Relaxed structures from a DFT study of interstitial Cu at the Se core of the 30° Shockley partial in ZnSe (F-43m)

They can include metastable forms and reference structures, such as a clean host or a free molecule. Learned potentials proposed many of the starting structures, and made any amorphous part.

The defect in the dipole's cell (CuSe288Zn288), relaxed in r2SCAN:
577
Lattice="21.4935 -19.6491 0.9503 20.2659 19.6491 -1.1305 0 0 16.0278" pbc="T T T"
Se 11.006 9.371 -0.526
Zn 27.237 10.247 -0.535
Se 27.23 12.678 -0.504
Se 15.701 6.115 -0.369
Se 22.667 6.13 -0.35
Zn 24.959 6.969 -0.416
Se 17.99 9.386 -0.377
Se 24.936 9.409 -0.438
Zn 13.33 10.182 -0.433
Zn 20.302 10.208 -0.38
Se 13.352 12.654 -0.433
Se 20.307 12.662 -0.361
Zn 15.68 13.462 -0.366
Zn 22.621 13.493 -0.399
Zn 22.731 3.684 -0.266
Zn 18.013 6.93 -0.342
Se 22.651 15.945 -0.333
Zn 18.064 16.759 -0.278
Se 20.443 2.853 -0.241
Se 25.245 -0.428 -0.067
Zn 13.711 0.389 -0.064
Zn 20.617 0.406 -0.081
Zn 27.493 0.458 -0.091
Se 11.441 -0.447 -0.022
Se 16.158 -3.69 0.136
Se 23.114 -3.686 0.095
Zn 18.452 -2.866 0.081
Zn 25.426 -2.887 0.124
Se 30.2 -3.636 0.235
Zn 11.535 -2.881 0.243
Se 13.914 -6.961 0.315
Se 27.863 -6.96 0.255
Zn 30.184 -6.136 0.33
Zn 9.285 -6.177 0.503
Se 9.255 -3.748 0.53
Zn 32.551 -2.918 0.571
Se 37.225 -3.722 0.655
Zn 4.702 -2.869 0.725
Cu 8.14 -0.546 0.734
Se 4.796 -0.408 0.849
Se 32.765 -0.422 0.844
Se 39.682 -0.428 0.799
Zn 37.403 0.416 0.848
Zn 2.515 0.43 0.935
Se 37.58 2.865 1.052
Zn 5.12 3.678 1.194
Zn 33.081 3.793 1.195
Se 33.067 6.21 1.261
Zn 30.74 0.666 1.406
Se 30.754 3.034 1.449
Zn 7.519 6.897 1.414
Se 9.93 2.803 1.507
Zn 28.413 7.028 1.451
Se 28.408 9.454 1.458
Zn 26.074 13.486 1.513
Zn 12.258 3.636 1.628
Se 12.197 6.102 1.556
Se 26.133 6.159 1.584
Zn 14.518 6.917 1.622
Se 14.504 9.382 1.579
Se 21.467 9.395 1.622
Zn 16.824 10.195 1.624
Zn 23.772 10.223 1.572
Se 16.839 12.656 1.638
Se 23.765 12.667 1.596
Zn 19.159 13.479 1.648
Se 16.968 2.855 1.736
Se 23.901 2.855 1.746
Zn 26.165 3.722 1.661
Se 19.194 6.124 1.669
Zn 21.497 6.946 1.652
Se 19.204 15.936 1.716
Zn 21.526 16.778 1.688
Zn 19.268 3.673 1.752
Se 21.786 -0.422 1.938
Se 28.707 -0.414 1.938
Zn 10.258 0.39 1.945
Zn 17.166 0.409 1.917
Zn 24.068 0.41 1.92
Se 14.887 -0.421 1.954
Se 24.256 -16.77 2.107
Zn 19.636 -15.944 2.13
Se 19.627 -3.683 2.093
Se 26.636 -3.682 2.148
Zn 14.986 -2.867 2.13
Zn 21.93 -2.873 2.086
Se 19.7 -13.493 2.204
Se 26.663 -13.51 2.233
Zn 22.023 -12.672 2.191
Se 22.04 -10.216 2.211
Zn 17.414 -9.39 2.242
Zn 24.363 -9.412 2.232
Se 17.382 -6.946 2.219
Se 24.352 -6.95 2.194
Zn 26.674 -6.156 2.241
Zn 19.69 -6.133 2.177
Se 12.697 -3.705 2.248
Zn 28.96 -2.9 2.196
Zn 15.121 -12.64 2.284
Se 29.021 -10.27 2.328
Se 15.102 -10.206 2.317
Zn 12.745 -6.141 2.318
Zn 31.338 -9.443 2.411
Se 31.351 -6.959 2.354
Zn 10.459 -9.395 2.463
Se 10.442 -6.966 2.498
Zn 33.686 -6.182 2.515
Se 33.731 -3.703 2.577
Zn 8.112 -2.934 2.571
Se 5.803 -3.725 2.714
Zn 36.08 -2.904 2.662
Se 36.231 -0.436 2.837
Zn 40.848 0.42 2.809
Se 1.373 -0.412 2.936
Zn 5.932 0.448 2.879
Zn 33.984 0.459 2.868
Se 8.15 -0.522 2.988
Zn 36.474 3.717 3.068
Se 6.29 2.871 3.209
Se 34.151 2.887 3.177
Zn 31.91 7.023 3.281
Se 8.679 6.068 3.441
Se 29.591 6.236 3.441
Zn 8.689 3.577 3.455
Zn 29.556 3.825 3.467
Zn 11.003 6.901 3.541
Se 11.008 9.381 3.481
Zn 27.239 10.256 3.474
Se 27.234 12.688 3.505
Se 15.707 6.123 3.639
Zn 24.961 6.975 3.592
Se 17.994 9.391 3.631
Se 24.939 9.415 3.57
Zn 13.333 10.187 3.575
Zn 20.307 10.213 3.628
Se 13.354 12.659 3.574
Se 20.313 12.666 3.647
Zn 15.683 13.465 3.641
Zn 22.626 13.498 3.611
Se 13.474 2.847 3.668
Se 27.336 2.887 3.669
Zn 15.781 3.667 3.724
Zn 22.733 3.686 3.742
Se 22.669 6.133 3.658
Zn 18.019 6.935 3.666
Se 22.659 15.949 3.678
Zn 18.066 16.762 3.728
Se 20.446 2.855 3.77
Se 11.487 -0.453 3.943
Se 18.326 -0.415 3.939
Se 25.247 -0.428 3.94
Zn 20.613 0.407 3.926
Zn 27.494 0.46 3.916
Zn 13.746 0.407 3.951
Se 20.77 -16.776 4.124
Zn 23.103 -15.946 4.112
Se 16.153 -3.683 4.138
Se 23.117 -3.687 4.103
Zn 18.45 -2.864 4.086
Zn 25.428 -2.887 4.132
Se 23.172 -13.49 4.191
Zn 18.564 -12.664 4.216
Zn 25.504 -12.685 4.23
Se 18.566 -10.216 4.241
Se 25.528 -10.221 4.242
Zn 20.883 -9.402 4.215
Se 20.86 -6.948 4.184
Zn 16.214 -6.128 4.222
Zn 23.175 -6.145 4.19
Se 30.201 -3.632 4.243
Se 16.246 -13.488 4.276
Zn 13.941 -9.388 4.327
Zn 27.858 -9.426 4.312
Se 13.911 -6.952 4.315
Se 27.862 -6.949 4.26
Zn 30.185 -6.132 4.338
Zn 11.538 -2.893 4.257
Se 11.627 -10.199 4.449
Zn 9.286 -6.157 4.524
Se 9.261 -3.731 4.57
Zn 32.551 -2.917 4.578
Se 37.227 -3.72 4.661
Zn 4.708 -2.855 4.745
Se 39.685 -0.425 4.801
Se 4.792 -0.4 4.877
Se 32.765 -0.421 4.851
Zn 37.405 0.417 4.853
Zn 2.52 0.434 4.957
Se 37.582 2.865 5.059
Zn 5.107 3.691 5.203
Zn 33.082 3.793 5.201
Se 33.068 6.21 5.265
Zn 30.74 0.667 5.412
Zn 7.506 6.929 5.41
Se 9.922 2.808 5.498
Se 30.754 3.034 5.455
Zn 28.413 7.029 5.458
Se 28.408 9.454 5.464
Zn 26.086 13.512 5.524
Zn 12.24 3.641 5.631
Se 12.196 6.108 5.562
Se 26.134 6.159 5.591
Zn 14.517 6.918 5.63
Se 14.504 9.383 5.586
Se 21.47 9.399 5.63
Zn 16.824 10.196 5.631
Zn 23.776 10.232 5.58
Se 16.839 12.656 5.644
Se 23.776 12.677 5.604
Se 16.968 2.856 5.748
Zn 26.165 3.722 5.668
Se 19.194 6.126 5.678
Zn 21.497 6.95 5.66
Zn 19.159 13.48 5.655
Se 19.203 15.936 5.722
Zn 21.524 16.779 5.695
Se 23.902 2.855 5.754
Zn 19.267 3.674 5.762
Se 21.785 -0.422 5.943
Se 28.707 -0.414 5.945
Zn 10.279 0.368 5.867
Zn 17.158 0.408 5.931
Zn 24.067 0.41 5.926
Se 14.877 -0.417 5.978
Se 24.249 -16.764 6.114
Zn 19.639 -15.944 6.137
Se 19.625 -3.683 6.098
Zn 14.985 -2.864 6.138
Zn 21.929 -2.874 6.092
Se 19.702 -13.493 6.212
Se 26.658 -13.497 6.238
Zn 22.026 -12.673 6.2
Se 22.042 -10.217 6.219
Zn 17.414 -9.389 6.248
Zn 24.365 -9.413 6.243
Se 24.353 -6.951 6.203
Se 17.381 -6.945 6.223
Zn 19.69 -6.133 6.183
Se 26.636 -3.683 6.158
Zn 28.96 -2.9 6.204
Zn 15.122 -12.638 6.29
Se 15.102 -10.204 6.32
Se 29.017 -10.247 6.331
Zn 26.675 -6.157 6.253
Zn 12.749 -6.138 6.326
Se 12.702 -3.704 6.258
Zn 31.341 -9.439 6.421
Se 31.353 -6.955 6.362
Zn 10.46 -9.397 6.468
Se 10.448 -6.97 6.503
Zn 33.687 -6.18 6.523
Se 33.731 -3.702 6.584
Zn 8.147 -2.859 6.618
Se 5.836 -3.699 6.721
Zn 36.081 -2.903 6.668
Se 36.23 -0.435 6.842
Zn 40.842 0.422 6.817
Se 1.362 -0.412 6.944
Se 8.199 -0.437 6.863
Zn 5.965 0.459 6.879
Zn 33.983 0.459 6.875
Zn 36.473 3.719 7.074
Se 6.279 2.89 7.208
Se 34.151 2.888 7.183
Zn 31.912 7.017 7.285
Zn 8.666 3.646 7.428
Se 8.668 6.113 7.429
Se 29.591 6.233 7.447
Zn 29.556 3.823 7.474
Se 11.009 9.379 7.489
Zn 27.238 10.255 7.48
Se 27.233 12.686 7.512
Se 15.698 6.118 7.647
Zn 11.005 6.898 7.553
Zn 24.96 6.973 7.598
Se 17.99 9.387 7.638
Se 24.938 9.413 7.576
Zn 13.332 10.185 7.583
Zn 20.303 10.21 7.635
Se 13.354 12.656 7.581
Zn 15.681 13.463 7.648
Zn 22.624 13.497 7.617
Se 13.459 2.842 7.667
Se 27.335 2.886 7.676
Zn 15.767 3.662 7.734
Zn 22.732 3.685 7.75
Se 22.668 6.131 7.665
Zn 18.011 6.931 7.675
Se 20.31 12.663 7.653
Se 22.657 15.946 7.682
Zn 18.062 16.76 7.734
Se 20.445 2.853 7.778
Se 11.459 -0.451 7.943
Se 18.326 -0.417 7.946
Se 25.246 -0.429 7.947
Zn 20.612 0.406 7.932
Zn 27.493 0.458 7.923
Zn 13.709 0.409 7.983
Se 20.77 -16.775 8.133
Zn 23.104 -15.946 8.126
Se 16.154 -3.685 8.144
Se 23.115 -3.687 8.109
Zn 18.448 -2.865 8.093
Zn 25.427 -2.888 8.139
Se 23.175 -13.49 8.201
Zn 18.564 -12.663 8.223
Zn 25.509 -12.689 8.248
Se 18.565 -10.215 8.247
Zn 20.882 -9.401 8.222
Se 20.858 -6.948 8.191
Zn 16.214 -6.128 8.227
Zn 23.173 -6.145 8.198
Se 16.245 -13.487 8.282
Se 25.53 -10.224 8.254
Zn 13.941 -9.389 8.333
Zn 27.861 -9.433 8.332
Se 13.913 -6.955 8.32
Se 27.863 -6.953 8.272
Zn 30.185 -6.133 8.347
Se 30.201 -3.633 8.251
Zn 11.536 -2.869 8.271
Se 11.63 -10.207 8.451
Zn 9.285 -6.162 8.524
Se 9.27 -3.742 8.577
Zn 32.551 -2.917 8.586
Se 37.224 -3.722 8.668
Zn 4.71 -2.856 8.745
Se 39.677 -0.427 8.806
Se 4.793 -0.406 8.857
Se 32.766 -0.421 8.858
Zn 37.4 0.417 8.86
Zn 9.374 0.289 9.039
Zn 2.527 0.43 8.956
Se 37.58 2.866 9.066
Zn 5.119 3.673 9.227
Zn 33.081 3.792 9.209
Se 33.067 6.209 9.273
Zn 30.74 0.665 9.419
Se 9.822 2.754 9.414
Zn 7.518 6.895 9.447
Se 30.754 3.033 9.462
Zn 28.412 7.024 9.464
Se 28.407 9.448 9.468
Zn 26.074 13.498 9.531
Zn 12.178 3.546 9.63
Se 12.168 6.045 9.567
Se 26.132 6.155 9.597
Zn 14.484 6.887 9.638
Se 14.492 9.359 9.593
Se 21.464 9.392 9.636
Zn 16.811 10.182 9.638
Zn 23.769 10.222 9.587
Se 23.765 12.665 9.61
Zn 26.164 3.719 9.675
Se 19.189 6.121 9.683
Zn 21.492 6.944 9.667
Se 16.833 12.646 9.651
Zn 19.152 13.473 9.66
Se 19.197 15.931 9.728
Zn 21.518 16.773 9.696
Se 16.961 2.851 9.753
Se 23.901 2.853 9.761
Zn 19.26 3.67 9.768
Se 21.784 -0.423 9.95
Zn 17.149 0.403 9.935
Zn 24.066 0.408 9.933
Se 14.875 -0.423 9.983
Se 28.706 -0.415 9.952
Se 24.252 -16.769 10.124
Zn 19.637 -15.943 10.144
Se 19.622 -3.683 10.106
Zn 14.972 -2.867 10.139
Zn 21.926 -2.875 10.099
Se 19.701 -13.492 10.219
Zn 22.025 -12.673 10.207
Se 22.041 -10.217 10.226
Se 24.352 -6.952 10.211
Se 17.378 -6.944 10.231
Zn 19.687 -6.133 10.19
Se 26.635 -3.684 10.165
Zn 28.959 -2.901 10.212
Se 26.663 -13.512 10.255
Zn 15.12 -12.638 10.297
Se 29.019 -10.27 10.349
Se 15.1 -10.204 10.328
Zn 17.412 -9.388 10.255
Zn 24.364 -9.414 10.252
Zn 26.674 -6.157 10.261
Zn 12.746 -6.133 10.329
Se 12.697 -3.708 10.269
Zn 31.338 -9.446 10.429
Se 31.351 -6.961 10.37
Zn 10.462 -9.411 10.469
Se 10.453 -6.989 10.497
Zn 33.685 -6.184 10.53
Se 33.73 -3.705 10.591
Zn 8.117 -2.85 10.587
Se 5.815 -3.721 10.728
Zn 36.079 -2.904 10.676
Zn 40.835 0.421 10.819
Se 8.214 -0.495 10.937
Se 1.352 -0.417 10.938
Se 36.23 -0.436 10.851
Zn 6.005 0.351 10.873
Zn 33.983 0.459 10.883
Zn 36.472 3.718 11.082
Se 6.267 2.82 11.227
Se 34.15 2.888 11.191
Zn 31.91 7.018 11.295
Zn 8.659 3.492 11.43
Zn 29.556 3.822 11.481
Se 8.678 6.014 11.45
Se 29.59 6.232 11.454
Zn 10.991 6.873 11.548
Se 11.003 9.359 11.493
Zn 27.234 10.242 11.484
Se 27.228 12.669 11.516
Se 15.689 6.104 11.65
Zn 24.957 6.966 11.604
Se 17.984 9.379 11.644
Se 24.933 9.405 11.582
Zn 13.325 10.174 11.587
Zn 20.296 10.203 11.64
Se 13.35 12.648 11.587
Zn 22.615 13.489 11.62
Se 13.436 2.802 11.667
Se 27.335 2.885 11.683
Zn 15.734 3.642 11.728
Se 22.665 6.127 11.671
Zn 18.002 6.922 11.678
Se 20.302 12.656 11.659
Zn 15.678 13.458 11.654
Se 22.642 15.937 11.688
Zn 18.062 16.758 11.74
Se 20.442 2.851 11.783
Zn 22.729 3.681 11.756
Se 11.43 -0.5 11.933
Zn 20.61 0.403 11.938
Zn 27.493 0.458 11.93
Se 18.325 -0.418 11.951
Se 25.246 -0.43 11.953
Zn 13.645 0.331 11.987
Se 20.768 -16.776 12.14
Zn 23.103 -15.949 12.13
Se 23.114 -3.687 12.116
Zn 18.443 -2.866 12.1
Zn 25.426 -2.888 12.146
Se 23.173 -13.492 12.208
Zn 18.562 -12.664 12.229
Zn 20.88 -9.402 12.229
Se 20.857 -6.948 12.197
Zn 16.209 -6.127 12.236
Zn 23.172 -6.145 12.204
Se 16.148 -3.685 12.151
Se 16.244 -13.487 12.289
Zn 25.509 -12.693 12.253
Se 18.563 -10.215 12.254
Se 25.529 -10.228 12.261
Zn 13.938 -9.389 12.34
Zn 27.862 -9.438 12.338
Se 13.908 -6.955 12.329
Se 27.862 -6.958 12.279
Se 30.2 -3.636 12.258
Zn 11.557 -2.847 12.31
Zn 30.184 -6.136 12.354
Se 11.626 -10.206 12.463
Zn 9.287 -6.196 12.515
Se 9.287 -3.793 12.531
Zn 32.551 -2.918 12.593
Se 37.223 -3.725 12.675
Zn 4.692 -2.867 12.744
Se 39.681 -0.428 12.816
Se 4.747 -0.417 12.858
Se 32.766 -0.422 12.866
Zn 37.403 0.415 12.868
Zn 2.493 0.431 12.952
Se 37.58 2.865 13.073
Zn 5.118 3.666 13.214
Zn 33.081 3.793 13.217
Se 33.065 6.21 13.282
Zn 30.74 0.665 13.428
Zn 7.525 6.877 13.431
Se 9.918 2.762 13.504
Se 30.753 3.033 13.47
Zn 28.412 7.022 13.471
Se 28.406 9.446 13.477
Zn 26.066 13.473 13.531
Zn 12.23 3.616 13.632
Se 12.19 6.088 13.573
Se 26.131 6.154 13.604
Zn 14.508 6.907 13.642
Se 14.499 9.373 13.599
Se 21.46 9.389 13.642
Zn 16.818 10.189 13.644
Zn 23.766 10.215 13.592
Se 23.757 12.657 13.615
Zn 26.164 3.719 13.682
Se 19.187 6.12 13.688
Zn 21.49 6.941 13.672
Se 16.835 12.651 13.658
Zn 19.154 13.475 13.668
Se 19.197 15.932 13.736
Zn 21.517 16.773 13.704
Se 16.957 2.851 13.751
Se 23.901 2.853 13.767
Zn 19.256 3.668 13.771
Zn 10.313 0.32 13.866
Zn 17.159 0.406 13.944
Zn 24.067 0.408 13.939
Se 14.89 -0.43 13.989
Se 21.785 -0.423 13.956
Se 28.706 -0.415 13.959
Se 24.247 -16.771 14.132
Se 19.623 -3.684 14.112
Zn 21.926 -2.874 14.105
Zn 19.637 -15.944 14.151
Se 19.7 -13.493 14.226
Zn 22.024 -12.674 14.213
Se 22.039 -10.218 14.233
Se 24.351 -6.951 14.217
Se 17.378 -6.945 14.237
Zn 19.687 -6.133 14.196
Se 26.635 -3.684 14.171
Zn 14.984 -2.87 14.158
Zn 28.959 -2.901 14.218
Se 26.663 -13.52 14.259
Zn 15.12 -12.639 14.304
Se 29.022 -10.285 14.35
Se 15.098 -10.204 14.335
Zn 17.411 -9.389 14.262
Zn 24.363 -9.414 14.256
Zn 12.746 -6.155 14.346
Zn 26.674 -6.158 14.267
Se 12.709 -3.728 14.291
Zn 31.337 -9.453 14.431
Se 31.351 -6.967 14.375
Zn 10.459 -9.41 14.483
Se 10.445 -6.986 14.514
Zn 33.685 -6.186 14.535
Zn 8.116 -2.995 14.519
Se 8.109 -0.572 14.503
Se 33.73 -3.707 14.598
Se 5.794 -3.743 14.728
Zn 36.08 -2.905 14.682
Zn 5.923 0.436 14.847
Zn 40.837 0.42 14.832
Se 36.231 -0.437 14.858
Zn 33.984 0.458 14.89
Se 1.356 -0.416 14.955
Zn 36.472 3.718 15.088
Se 6.296 2.847 15.23
Se 34.15 2.887 15.198
Zn 31.91 7.02 15.304
Zn 8.699 3.547 15.452
Zn 29.556 3.823 15.489
Se 8.683 6.044 15.462
Se 29.59 6.233 15.463
Zn 11.002 6.889 15.558
Se 13.461 2.836 15.681
Se 27.335 2.886 15.691
Zn 15.767 3.657 15.739
Se 18.333 -0.418 15.959
Se 20.768 -16.776 16.147
Zn 23.102 -15.947 16.136
Se 23.173 -13.492 16.214
Zn 18.562 -12.664 16.236
Zn 20.88 -9.401 16.235
Se 20.857 -6.948 16.204
Zn 16.215 -6.132 16.245
Zn 23.172 -6.144 16.21
Se 16.244 -13.488 16.296
Zn 25.508 -12.692 16.253
Se 18.563 -10.215 16.261
Se 25.529 -10.227 16.264
Zn 27.863 -9.441 16.336
Zn 13.941 -9.395 16.351
Se 11.626 -10.204 16.475
